Calculated properties

crystal, case, method, remark, result
gas-phase reaction NbF4Cl → NbF4 + Cl, -, r²SCAN-D4//PBE0-D3(BJ), not checked against measurements, DH_298 (bond dissociation enthalpy) 377.7 kJ/mol
gas-phase reaction AlCl2(NiPr2) → AlCl2 + NiPr2, -, ωB97M(2)//PBE0-D3(BJ), not checked against measurements, DH_298 (bond dissociation enthalpy) 386.8 kJ/mol
the gas-phase reaction SiCl3(OiPr) → SiCl3 + OiPr, -, ωB97M(2)//PBE0-D3(BJ), not checked against measurements, DH_298 (bond dissociation enthalpy) 505.1 kJ/mol
gas-phase reaction CrO2(OEt)2 → CrO2(OEt) + OEt, -, r²SCAN-D4//PBE0-D3(BJ), not checked against measurements, DH_298 (bond dissociation enthalpy) 324.6 kJ/mol
gas-phase reaction BMe2(CH2tBu) → BMe2 + CH2tBu, -, PBE0-D3(BJ), not checked against measurements, DH_298 (bond dissociation enthalpy) 400.2 kJ/mol; ΔS_rxn at 298 K and 1 bar 203 J/(mol K)
gas-phase reaction ReCl2 → ReCl + Cl, -, ωB97M-V//PBE0-D3(BJ), a ground state's spin is unsure, "DH_298 (bond dissociation enthalpy) 440.1 kJ/mol; free energy change ΔG for the reaction at 298 K, 1 bar 403 kJ/mol; free energy change ΔG for the reaction at 500 K, 1 bar 376 kJ/mol; free energy change ΔG for the reaction at 700 K, 1 bar 348 kJ/mol"
gas-phase reaction In(iPr)Cl2 → InCl2 + iPr, -, CCSD(T)//PBE0-D3(BJ), not checked against measurements, DH_298 (bond dissociation enthalpy) 234.4 kJ/mol
gas-phase reaction PMe2(NHMe) → PMe2 + NHMe, -, r²SCAN-D4//PBE0-D3(BJ), not checked against measurements, DH_298 (bond dissociation enthalpy) 285.1 kJ/mol
gas-phase reaction ZrCl2 → ZrCl + Cl, -, CCSD(T)//PBE0-D3(BJ), not checked against measurements; a ground state's spin is unsure; spin-orbit coupling is treated only roughly, DH_298 (bond dissociation enthalpy) 526.1 kJ/mol
the gas-phase reaction Ge(guan)2 → Ge(guan) + guan, "guan: N,N'-diisopropyl-2-dimethylamidoguanidinato", PBE0-D3(BJ), not checked against measurements, DH_298 (bond dissociation enthalpy) 275.9 kJ/mol; ΔS_rxn at 298 K and 1 bar 230 J/(mol K)
the gas-phase reaction BiMe2(SiMe3) → BiMe2 + SiMe3, -, PBE0-D3(BJ), not checked against measurements, DH_298 (bond dissociation enthalpy) 222.6 kJ/mol; ΔS_rxn at 298 K and 1 bar 169 J/(mol K)
gas-phase reaction ZnMe(NiPr2) → ZnMe + NiPr2, -, r²SCAN-D4//PBE0-D3(BJ), not checked against measurements, DH_298 (bond dissociation enthalpy) 282.0 kJ/mol
gas-phase reaction InHBr2 → InBr2 + H, -, ωB97M(2)//PBE0-D3(BJ), not checked against measurements, DH_298 (bond dissociation enthalpy) 278.2 kJ/mol
gas-phase reaction AlMeCl2(NHMe2) → AlMeCl2 + HNMe2, -, ωB97M-V//PBE0-D3(BJ), this method missed its lab check, "DH_298 (bond dissociation enthalpy) 155.7 kJ/mol; free energy change ΔG for the reaction at 298 K, 1 bar 105 kJ/mol; free energy change ΔG for the reaction at 500 K, 1 bar 71 kJ/mol; free energy change ΔG for the reaction at 700 K, 1 bar 37 kJ/mol"
gas-phase reaction AlMe2(NEtMe) → AlMe2 + NEtMe, -, ωB97M(2)//PBE0-D3(BJ), not checked against measurements, DH_298 (bond dissociation enthalpy) 402.3 kJ/mol
gas-phase reaction Zn(NEtMe)2 → Zn(NEtMe) + NEtMe, -, ωB97M-V//PBE0-D3(BJ), not checked against measurements, "DH_298 (bond dissociation enthalpy) 296.9 kJ/mol; free energy change ΔG for the reaction at 298 K, 1 bar 238 kJ/mol; free energy change ΔG for the reaction at 500 K, 1 bar 196 kJ/mol; free energy change ΔG for the reaction at 700 K, 1 bar 154 kJ/mol"